r2SCAN, for the best-conducting or the mean polarisation gives Ac2Te3S2 (Cmcm) (wavelength: 633, thickness: 10) (remark: above a zero of ε1 at 2.92 eV that is too damped to count) a lowest plasmon energy (best-conducting or mean polarization) of 12.10 eV.
r2SCAN, for the best-conducting or the mean polarisation gives W6O15N (Cm) a lowest plasmon energy (best-conducting or mean polarization) of 2.12 eV.
r2SCAN, for the best-conducting or the mean polarisation predicts that Mo3O7F2 (Amm2) has a lowest plasmon energy (best-conducting or mean polarization) of 1.93 eV.
r2SCAN, for the best-conducting or the mean polarisation gives CsNdCuTe3 (Cmcm) (wavelength: 1550, thickness: 10) (remark: above a zero of ε1 at 1.41 eV that is too damped to count) a lowest plasmon energy (best-conducting or mean polarization) of 10.93 eV.